amorphous In-Ga-Zn oxide (In:Ga:Zn = 4:2:3), O atom (neighbours Zn at 1.96 Å (which has 3 O), Zn at 2.00 Å (4 O), In at 2.16 Å (5 O), In at 2.20 Å (4 O); 2.58 Å from the defect) at an O vacancy (charge 0; the missing O was bonded to 2 In and 1 Zn; nearest metals In at 1.8 Å, Zn at 2.0 Å, In at 2.1 Å, In at 3.5 Å and Ga at 3.5 Å)
functional: HSE06 on r²SCAN geometries
remark: such values missed their lab check; a learned potential made the glass
¹⁷O C_Q: -2.22 MHz
EFG tensor asymmetry: 0.80

non-crystalline In–Ga–Zn oxide with [In]:[Ga]:[Zn] = 1:3:2, O atom (bonded to 1 In, 2 Ga and 1 Zn; 2.93 Å from the defect) at an O vacancy with one H 3.6 Å away (charge -1; as H on metal; the missing O was bonded to 1 Ga and 3 Zn; the metals nearest to the vacant site are Zn at 1.2 Å, Ga at 1.6 Å, Zn at 2.4 Å, Ga at 3.0 Å and Ga at 3.5 Å)
functional: HSE06 on r²SCAN geometries
remark: such values missed their lab check; a learned potential made the glass; metals trap two of the electrons, and in HSE06 such forms are almost never as stable as charge +1
¹⁷O C_Q: -2.50 MHz

arsenic vacancy near the interface of (110)-oriented In0.5Ga0.5As with Al2O3, at 9.1 Å into In0.5Ga0.5As off interface 2, the In0.5Ga0.5As (110) lower face bordering Al2O3, with bonds to 2 Ga and 2 In
functional: HSE
remark: one site in one model
total spin magnetization in charge state -1: 0.00 Bohr magnetons
shortest distance between neighboring atoms across the vacancy, Ga-In, charge state -1: 2.91 Å

aqueous etching of the Si–O linkage of the cluster Si(OH)3-OC(O)CH3, a model of deposited SiO2, by HF2⁻ anions, with 3 extra explicit water molecules and 1 M etchant, via an associative route
functional: ωB97M-V/SMD//B3LYP-D4
remark: this method missed its lab check
relative electronic energy of the pre-reactive complex (separated reactants set to zero): -60.4 kJ/mol
electronic energy of the first transition state (Si–F bond formation with hydrogen transfer) with respect to the isolated reactants: -44.6 kJ/mol
electronic energy of INT (adduct) relative to infinitely separated reactants: -79.5 kJ/mol
relative electronic energy of transition state 2 (Si-O scission and H transfer, separated reactants as zero): -69.0 kJ/mol
relative electronic energy of the product complex (separated reactants set to zero): -79.1 kJ/mol

transition state of the gas-phase protolysis Ni(CH2CHCH2)Cp + PH3 → Ni(PH2)Cp + CH3CHCH2, S = 0 pathway
functional: ωB97X-D3(BJ)
modulus of the imaginary frequency ω‡: 1438 cm^-1
Hirshfeld charge of the first reactant fragment: -0.08 e

Ga vacancy (V_Ga) near the heterojunction of pseudomorphic Al0.5Ga0.5N with GaN(0001), d = 3.5 Å into Al0.5Ga0.5N from interface 2, (000-1) N-face of GaN abutting Al0.5Ga0.5N, NN: 4 N
functional: TASK
remark: one site in one model; one charge is only metastable; the defect moves or rebonds away from this site; a broken-symmetry spin state; the same calculation in HSE06 missed its lab check
+2/+1 CTL relative to the GaN VBM: -0.79 eV

SiGe (F-43m) with Mg on 1.56% of the Si sites (3.7×10²⁰ cm⁻³), ordered alloy, periodic array of neutral dopants, at the undoped r2SCAN lattice, no spin-orbit coupling
functional: LAK on r²SCAN geometries
remark: not checked against measurements; its carriers are neither clearly free nor bound; the valence band edge is ill-defined
calculated mean energy of the minority-spin in-gap impurity band above the valence band maximum: 0.19 eV
calculated minimum energy E_min of the impurity-derived minority-spin gap states (vs. VBM): 0.07 eV
calculated energy from the top of the valence band to the top of the minority-spin impurity band within the bandgap: 0.33 eV
band filling of the minority-spin impurity states in the gap: 11 %
dopant (Mg) contribution to the spin-minority defect band in the gap: 4 %
projection of the spin-down (minority) in-gap impurity band onto the atoms adjacent to Mg: 36 %

wurtzite AlN (P63mc, No. 186), Ti_Al-O_N associate, charge 0, spin 1, about Cs symmetry, nucleus: N with 3 Al at 1.85 to 1.86 Å and 1 Ti at 2.14 Å, 2.14 Å from the atom with the most spin
functional: HSE
¹⁴N Fermi contact hyperfine constant: -2.45 MHz
¹⁴N dipolar HFCC A_dip (A∥ = A_iso + 2A_dip): 0.37 MHz
e²Qq/h (¹⁴N): -0.30 MHz
asymmetry parameter of the electric-field-gradient (EFG) tensor: 0.70
spin-up minus spin-down electron count in the atom's Voronoi cell: 0.035 electrons
l = 0 projected spin population in the atom's PAW sphere: -0.002 electrons

TaN(001)/a-SiO2/TaN(001) stack with 4.0 extra O atoms per nm², N atom (bonded to 6 Ta at 2.19 to 2.32 Å; 3.2 Å from the defect's centre; 2.2 Å into the electrode from the electrode's outer plane) at an N vacancy (4.4 Å into the electrode from the electrode's outer plane) in a stack
functional: LAK ΔSCF on r²SCAN geometries
remark: atoms' shifts narrowly missed their lab check; one small model of the interface
N 1s BE (vs. E_F, calibrated to one measured line): 397.87 eV
N 1s XPS chemical shift from the mean line of the electrode interior in the defect-free stack: -0.12 eV

one additional O atom incorporated in an amorphous W50Si20N30 matrix, in one cell, at the highest saddle of the easiest endless path, with nearby atoms Si 1.69, Si 1.99, W 2.04, W 2.46 Å away
functional: r²SCAN
remark: a learned potential made the glass
QTAIM charge on O: -1.51 e
partial atomic volume Ω_O (rough estimate): 7.8 Å³
max. displacement u_max of the host atoms (reached by W): 0.51 Å

interstitial C beneath the Si-terminated (011) surface of MnP-type RhSi, with b < a < c, C loading of 1.3 atoms/nm², energetically preferred site down to 2.15 Å beneath the surface
functional: rev-vdW-DF2
remark: this method missed its lab check on pure metals
absorption energy (μ_C = E(CH4) − 2 E(H2), gas-phase references, exothermic negative): 3.85 eV
ΔE vs. C(ads): 1.02 eV

substitutional Sb on Si sites at the (114)[1-10] symmetric tilt grain boundary of C11b-MoSi2, replacing the most tightly squeezed silicon atom, one solute atom for every 0.81 nm²
functional: r²SCAN
remark: not checked against measurements
solute segregation energy, referenced to a substitutional site in bulk MoSi2 (negative values favour segregation): 0.36 eV

CNH* dissociation into NH* and C* on the Al-terminated Ni2Al3(10-11) surface
functional: r²SCAN+rVV10//rev-vdW-DF2
remark: not checked against measurements
surface reaction energy ΔE, each adsorbate in its own cell: -1.78 eV

TiSi2 (Cmcm, No. 63), migration of the N interstitial, along the fastest direction [001], p(N2) = 1 bar, assuming a dilute solution and no compound formation
functional: r²SCAN + harmonic transition-state theory
remark: not checked against measurements; an unconverged hop may be higher
log₁₀ of the permeability Φ (atoms m⁻¹ s⁻¹) at 100 °C: -12.3
log₁₀ of the permeability Φ (atoms m⁻¹ s⁻¹) at 400 °C: 1.2
log₁₀ of the permeability Φ (atoms m⁻¹ s⁻¹) at 800 °C: 7.5

Ni2Si (Pnma, No. 62), Ti diffusing by the vacancy mechanism, substitutional on the Ni site, paired with a Ni vacancy, b < a < c setting
functional: optB86b-vdW on r²SCAN geometries
remark: not checked against measurements
binding energy of the solute–vacancy pair (positive values mean binding): 0.24 eV

low-cristobalite SiO2(101) (single-silanol coverage: 4.9 nm⁻²), band of the bend of OH bonded to Hf (mixed with the bend of OH bonded to Hf and Si; one mode per cell) at the reacting site after the step Hf-O-H* + SiCl4 → Hf-O-SiCl3* + HCl (earlier: HfCl4 binds at O-H and loses Cl as HCl, then H2O replaces the grafted group's Cl with OH, releasing HCl (three times)), computational cell 1.6 nm² in area
functional: r²SCAN+rVV10
remark: such values missed their lab check in r2SCAN+rVV10; the product may have lower forms; less sure, as it couples to atoms that were held
harm. freq.: 511 cm^-1